Simulation summary

Q: What does r2SCAN ΔSCF on r2SCAN+rVV10 geometries give for a surface Zn atom (bonded to 4 O; 2.5 Å below the adsorbate-free surface's top heavy atom) beside the adsorbed product of the step O-H* + AlMe3 → O-AlMe2* + CH4 on amorphous InGaZnO4 with 6.9 OH per nm² (coverage 0.86 per nm²) (remark: its lab check passed, but had no case like this; one small patch, and a learned potential made the glass; the surface is metastable, as it has a lower form; its calibration, in a metal, may not carry over; the product may have lower forms)?
A: The Zn 2p3/2 XPS peak position on a binding-energy scale zeroed at the adsorbate-free surface's vacuum level and calibrated with one measured line is 1026.01 eV.

Q: What does CCSD(T)//ωB97X-D3(BJ) give for the gas-phase dissociative ionization e⁻ + C2F5Br → CF3CFBr + F⁺ + 2 e⁻ (parent molecule: bromopentafluoroethane)?
A: The thermochemical threshold at 0 K is 22.26 eV.

Q: What does RPBE//rev-vdW-DF2 give for the CH<sub>3</sub>NC(CH<sub>3</sub>)O adsorbate on Ni(111) (remark: the same calculation in rev-vdW-DF2 missed its lab check)?
A: The formation energy referenced to gas-phase CH<sub>4</sub>, NH<sub>3</sub>, H<sub>2</sub>O and H<sub>2</sub> is 3.81 eV.

Task: estimate the r2SCAN+rVV10 result for imidazole adsorbed on β-Si3N4(0001) with 6.0 F and 6.0 NH per nm² (coverage 0.67 per nm², intact).
Answer: net Bader charge of the adsorbate 0.05 e and VL shift upon adsorption -0.65 eV

Task: estimate the ωB97M-V//ωB97X-D3(BJ) result for the gas-phase dissociation GaMe2(CH2Ph)⁻ → GaMe(CH2Ph)⁻ + CH3 (remark: not checked against measurements).
Answer: energy of dissociation at 0 K 1.99 eV

Task: estimate the CCSD(T)//ωB97X-D3(BJ) result for the gas-phase dissociative ionization e⁻ + Si(NSi2H6) → Si + NSi2H6⁺ (rearranged) + 2 e⁻ (remark: not checked against measurements).
Answer: thermochemical threshold at 0 K 10.29 eV

Task: estimate the DFT-PBEsol result for a single W adatom at a B step (with a triangular microfacet) of Rh(111) (remark: the same calculation in r2SCAN+rVV10 missed its lab check on metal adatoms; the adatom is metastable, as it's lower once it enters or rearranges the surface).
Answer: adsorption energy at the base of the step, with respect to an isolated atom (negative means binding) -8.397 eV

Q: What does DFT-r2SCAN give for an unsupported (111) film with a thickness of 3.02 nm, made of W in Im-3m, no. 229 (33 atomic layers, 300 K, current along [1-21]) (remark: not checked against measurements)?
A: The ballistic conductance per unit width is 16.0 G₀/nm, the conductance per unit cross-section in the ballistic limit is 0.409 ×10¹⁵ S/m², the specific ballistic conductance (G/A) divided by its bulk value is 0.495 and the electrical conductivity normalized to the bulk value for the same constant relaxation time is 0.273.

Q: What does DFT-PBEsol give for the C atom occupying a grain-boundary interstice in hcp Ru, asymmetric 70° boundary, (10 -6 -4 1)/(8 -6 -2 -9) (site ranked 9 of 94 from the most stable by a learned potential, 0.99 solute atoms per nm²) (remark: not checked against measurements)?
A: The segregation energy E<sub>seg</sub>, referenced to the lowest-energy site in bulk Ru (negative means segregation is favorable) is -1.34 eV.

Q: What does CCSD(T)//ωB97X-D3(BJ) give for the gas-phase reaction between WOF<sub>4</sub> and SiH<sub>4</sub> yielding the addition product W(SiH<sub>3</sub>)(OH)F<sub>4</sub> (remark: not checked against measurements; its basis overbinds saddles with such heavy atoms, so the barrier is probably too low)?
A: The enthalpic barrier at 298 K from infinitely separated reactants along the singlet reaction path is 215.8 kJ mol⁻¹.

Q: What does a collision-limit estimate on CCSD(T)//PBE0-D3(BJ) give for the gas-phase reaction GaH3(NHMe2) → GaH3 + HNMe2 (remark: not checked against measurements)?
A: The upper bound on log10(k∞/s⁻¹) at 200 °C is 5.3, the upper bound on log10(k∞/s⁻¹) at 300 °C is 7.4 and the upper bound on log10(k∞/s⁻¹) at 400 °C is 8.8.

Task: estimate the ωB97M-V//ωB97X-D3(BJ) result for the gas-phase dissociative electron attachment e⁻ + AuMe(PH3) → Au(PH3)⁻ + CH3 (remark: not checked against measurements).
Answer: thermochemical threshold at 0 K 1.89 eV

Task: estimate the DFT (LDA) result for wurtzite AlN with B on 8.33% of the cation sites ((0001) film at +3% biaxial strain, one quasi-random Al44B4N48 cell, lowest unconstrained path found for polarization reversal in 48 formula units) (remark: not checked against measurements).
Answer: ferroelectric switching barrier 76.8 meV per formula unit

Q: What does rev-vdW-DF2 give for an ordered monolayer of the alkene C4H8 (Si-H* + R-CH=CH2 → Si-CH2CH2R*, R = ethyl) on H/Si(111) (1 ML, on-top sites) (3.91 molecules per nm², 2 per cell) (remark: this kind of calculation missed its lab check; such changes were mostly too negative)?
A: The work function change upon coating (vacuum level shift, no band bending) is -0.72 eV.

Task: estimate the ωB97X-D3(BJ) result for the transition state of the gas-phase abstraction Zn(C2H5)2 + H → Zn(C2H4)(C2H5) + H2 (doublet path).
Answer: modulus of the imaginary frequency ω‡ 1165 cm⁻¹, net Hirshfeld charge on the first reactant moiety 0.04 e and integrated spin density on the atoms of reactant 1 0.59

Task: estimate the r2SCAN+rVV10 result for wurtzite AlN with In on 4.17% of the cation sites and Lu on 4.17% of the cation sites (stress-free, one quasi-random Al44In2Lu2N48 cell) (remark: not checked against measurements).
Answer: unit-cell dimension a 3.147 Å and unit-cell parameter c 5.023 Å

Task: estimate the rev-vdW-DF2 result for Ni 2-mer on monolayer hexagonal BN (lowest form found, unreacted with the surface) (remark: the same calculation in r2SCAN+rVV10 missed its lab check).
Answer: E<sub>b</sub>/n relative to isolated adatoms (positive = attractive) 0.70 eV, E_(N−1) + E<sub>1</sub> − E<sub>N</sub> (adsorbed clusters and isolated adatom) 1.40 eV and E<sub>form</sub> per atom (vs. bulk metal) 3.04 eV

Task: estimate the DFT (LDA) result for AbA BcB-stacked Janus bilayer WSSe (S-W-Se/Se-W-S) (sites lettered from the bottom, anions in capitals, in an applied vertical field D/ε0, positive upward, atoms held fixed) (remark: not checked against measurements).
Answer: computed energy band gap for an external field strength of -2 V/nm 1.415 eV, computed energy band gap for an external field strength of -1 V/nm 1.426 eV, computed energy band gap for an external field strength of -0.4 V/nm 1.426 eV, computed energy band gap for an external field strength of 0 V/nm 1.423 eV, computed energy band gap for an external field strength of 0.4 V/nm 1.417 eV and computed energy band gap for an external field strength of 1 V/nm 1.404 eV

Task: estimate the rev-vdW-DF2 result for an ordered monolayer of the phosphonic acid C6H6F9O3P (R-PO(OH)2 → RPO3H* + ½ H2, R = 1H,1H,2H,2H-perfluorohexyl) on bare (111)-oriented copper surface (3.04 molecules per nm², 1 per cell) (remark: this kind of calculation missed its lab check).
Answer: film thickness from the topmost atom of the uncoated substrate to the topmost atom of the monolayer, ignoring hydrogen 9.6 Å

Task: estimate the DFT-r2SCAN result for antipolar orthorhombic (Pbca) Hf0.5Zr0.5O2 with Lu on 18.8% of the cation sites and compensating vacancies on 4.69% of the O sites (stress-free, one quasi-random Hf13Zr13Lu6O61 cell) (remark: not checked against measurements; a more distorted form of the stress-free antipolar phase is lower).
Answer: min(a<sub>pc</sub>, b<sub>pc</sub>, c<sub>pc</sub>) 5.104 Å, intermediate pseudocubic lattice parameter 5.136 Å and max(a<sub>pc</sub>, b<sub>pc</sub>, c<sub>pc</sub>) 5.215 Å

Task: estimate the ωB97M-V/SMD//B3LYP-D4 result for the second intermediate in the aqueous cleavage of the Hf-O bond of HfF3-OSi(OH)3 (a cluster model of a silicate of Hf) by H3PO4 (3 further explicit waters, etchant at 1 mol/L, a path on which the metal first binds the new group; at this point: with the bond whole and a new group other than water on the metal).
Answer: Hf(central)–O(leaving) Wiberg index 0.68, net atomic charge of the hafnium centre from intrinsic atomic orbitals 1.84 e and IAO-derived partial atomic charge on the O being displaced -0.98 e

Task: estimate the rev-vdW-DF2//r2SCAN+rVV10 result for the reaction O-H* + RuO4 → O-RuO3(OH)* on Cu<sub>2</sub>O(100) with a bridging OH density of 5.6 nm⁻², as a model of the native oxide on Cu (1.43 nm² cell) (remark: not checked against measurements).
Answer: energy of the adsorbed products relative to the separated reactants -1.17 eV

Q: What does CCSD(T)//ωB97X-D3(BJ) give for the gas-phase ion-pair formation e⁻ + IrO2H → Ir(O)H⁺ + O⁻ + e⁻ (remark: not checked against measurements; some of this molecule's thresholds have a large triples correction)?
A: The thermochemical threshold at 0 K is 14.10 eV.

Task: estimate the scalar-relativistic ωB97M-V result for a free pair of neutral carbon and chromium atoms (lowest electronic state found, head-on collision, by centre-of-mass energy) (remark: not checked against measurements).
Answer: minimum interatomic separation R<sub>min</sub> in a collision at 1 eV 1.226 Å, minimum interatomic separation R<sub>min</sub> in a collision at 3 eV 1.169 Å, minimum interatomic separation R<sub>min</sub> in a collision at 10 eV 1.050 Å, minimum interatomic separation R<sub>min</sub> in a collision at 30 eV 0.894 Å, minimum interatomic separation R<sub>min</sub> in a collision at 100 eV 0.703 Å and minimum interatomic separation R<sub>min</sub> in a collision at 300 eV 0.522 Å

Task: estimate the LAK on r2SCAN geometries result for an H atom (neighbours Ga at 1.75 Å (which has 4 O); nearest O at 2.03 and 2.21 Å) at interstitial H (charge 0; as H on metal; nearest metals Ga at 1.8 Å, Ga at 2.2 Å, Ga at 2.6 Å, Ga at 2.8 Å and Ga at 3.4 Å) in amorphous Ga<sub>2</sub>O<sub>3</sub> (a-Ga<sub>2</sub>O<sub>3</sub>) (remark: a learned potential made the glass; this form is never the stable one in HSE06).
Answer: s-orbital spin population in the atom's PAW sphere 0.245 electrons

Task: estimate the PBE0-D3(BJ)//ωB97X-D3(BJ) result for the gas-phase dissociative ionization e⁻ + MgCl(OEt) → MgCl + OEt⁺ (rearranged) + 2 e⁻ (remark: not checked against measurements).
Answer: thermochemical threshold at 0 K 10.12 eV

Task: estimate the r2SCAN+rVV10 result for a free-standing ZrO<sub>2</sub> slab (parent phase: monoclinic P21/c, orientation: (111), cation layers: 5) (2×1 cell, bare) (remark: not checked against measurements).
Answer: cation interlayer distance d_1,2, counted from the surface and averaged over the two sides of the slab 2.832 Å and cation interlayer distance d_2,3, counted from the surface and averaged over the two sides of the slab 2.846 Å

Task: estimate the CCSD(T)//ωB97X-D3(BJ) result for dissociative electron capture by gaseous SF<sub>4</sub>Br to give SF<sub>4</sub> + Br⁻ (remark: not checked against measurements; a species has a lower, rearranged form; the neutral has a lower form).
Answer: thermochemical threshold at 0 K -4.13 eV

Q: What does HSE06 on r2SCAN geometries give for an O atom (bonded to 4 In; 3.58 Å from the defect) at an O vacancy holding one H (charge +1; as H on metal; the missing O was bonded to 3 In; nearest metals In at 2.0 Å, In at 2.1 Å, In at 2.8 Å, In at 3.3 Å and In at 3.7 Å) in amorphous InZnO_x (In/Zn = 2/1) (remark: such values missed their lab check; a learned potential made the glass)?
A: The ¹⁷O quadrupole coupling C_Q (eQV_zz/h) is -2.61 MHz.

Q: What does ωB97M(2)//PBE0-D3(BJ) give for the gas-phase reaction B(OiPr)3 → B(OH)(OiPr)2 + propene (remark: not checked against measurements)?
A: The enthalpy of activation at 298 K (one step) is 263.0 kJ mol⁻¹.

Q: What does harmonic transition-state theory on rev-vdW-DF2 give for *CHCHCHCHC(CH)O + *O → *CHCHCHCHC(C)O + *OH on Ir(211) (remark: this method missed its lab check on barriers)?
A: The log10(k<sub>f</sub>/s⁻¹) at 200 °C, per site at unit coverages is -2.2, the log10(k<sub>f</sub>/s⁻¹) at 300 °C, per site at unit coverages is 0.5, the log10(k<sub>f</sub>/s⁻¹) at 400 °C, per site at unit coverages is 2.4 and the log10 of the backward rate constant in site⁻¹ s⁻¹ at 300 °C and unit coverages is 0.5.

Q: What does ωB97M-V//ωB97X-D3(BJ) give for gaseous CH2Cl2 (name: dichloromethane) (remark: not checked against measurements; spin-contaminated)?
A: The VDE of the anion (dissociated into weakly bound fragments) is 3.98 eV.